compound	symmetry	theory	volume [Å³/atom]
C₁₂H₈O₄Pb	C2/c, No. 15	r²SCAN+rVV10	10.3
PbTcO4Cl	C2/m	r²SCAN+rVV10	20.2
Cu₁₂Zn₃Si	P4/mmm, No. 123	r²SCAN	11.8
Cs₃AgSn₂Cl₉	P3̄m1, No. 164	r²SCAN+rVV10	30.4
Ni₂TiS₃	P2₁/m, No. 11	r²SCAN+rVV10	16.8
Ca₂MnIrO₆	C2/m, No. 12	r²SCAN+U	11.2
Sc₃P	Cmcm, No. 63	r²SCAN	20.5
Zr₂AuZn₂	C2/m, No. 12	r²SCAN	18.4